First-principles data

- Al12Mn (Im-3): DFT-HSE06 calculated band gap 0.00 eV
- C28H30O2S2 (P-1): HSE06+D3(BJ) calculated band gap 1.43 eV
- C5N4 (R3c), +6.75% shear strain between [1-100] and [11-20]: PBEsol+D3(BJ) calculated band gap 5.82 eV
- Al3In2PAs4 (Imm2), +3% biaxial strain in the (001) plane, other dimensions held: DFT-HSE06 calculated band gap 1.55 eV
- PbH3Br (Cmc2_1), at 2.5 GPa: DD-r2SCANH calculated band gap 4.71 eV
- GaCa2Se4 (P2_1/c): DD-r2SCANH calculated band gap 2.28 eV
- WMnSr2O6 (P2_1/c): DFT-HSE06 (remark: not the ground state) calculated band gap 2.54 eV
- CuGa2Te4 (P-42m): DFT-HSE06 calculated band gap 0.00 eV